Crystal & Space group & Case & Theory & e²qQ/h for ⁶⁹Ga [MHz] & Local spin population from Voronoi analysis [electrons] \\
\hline
wurtzite GaN & P63mc & vacancy of Ga next to interstitial H, charge -1, spin 1/2, about C1 symmetry, nucleus: Ga with 4 N at 1.94 to 1.95 Å, 4.74 Å from the atom with the most spin & PBEsol on HSE06 geometries & 2.40 & 0.003 \\